{"compound": "gaseous Ru(MeCp)2", "system": "name: bis(methylcyclopentadienyl)ruthenium", "method": "ωB97X-D3(BJ)", "smallest ruthenium–carbon internuclear separation (central atom to ligand) [Å]": 2.163, "longest Ru(center)–C(ligand) distance [Å]": 2.169, "MeCp-Ru-MeCp angle [degrees]": 179}
{"compound": "gaseous RuCp⁻", "system": "quintet, anion of: (cyclopentadienyl)ruthenium", "method": "ωB97X-D3(BJ)", "remark": "a ground state's spin is unsure", "smallest ruthenium–carbon internuclear separation (central atom to ligand) [Å]": 2.331, "longest Ru(center)–C(ligand) distance [Å]": 2.487}
{"compound": "gaseous Ru(CO)2(CNMe)⁺", "system": "doublet, cation of: dicarbonyl(methyl isocyanide)ruthenium", "method": "ωB97X-D3(BJ)", "smallest ruthenium–carbon internuclear separation (central atom to ligand) [Å]": 1.847, "longest Ru(center)–C(ligand) distance [Å]": 2.056, "C-Ru-C bond angle (min.) [deg]": 89, "widest C–Ru–C angle [deg]": 180}
{"compound": "gaseous Ru(allyl)2(cod)", "system": "name: bis(allyl)(1,5-cyclooctadiene)ruthenium", "method": "ωB97X-D3(BJ)", "smallest ruthenium–carbon internuclear separation (central atom to ligand) [Å]": 2.169, "longest Ru(center)–C(ligand) distance [Å]": 2.237, "allyl-Ru-allyl angle [degrees]": 107, "allyl-Ru-cod angle [degrees]": 127}
{"compound": "gaseous Ru(CO)4(thf)", "system": "name: tetracarbonyl(tetrahydrofuran)ruthenium", "method": "ωB97X-D3(BJ)", "smallest ruthenium–carbon internuclear separation (central atom to ligand) [Å]": 1.858, "longest Ru(center)–C(ligand) distance [Å]": 1.945, "Ru(center)–O(ligand) distance [Å]": 2.194, "C-Ru-C bond angle (min.) [deg]": 91, "widest C–Ru–C angle [deg]": 122, "smallest ∠(C–Ru–O) [deg]": 88}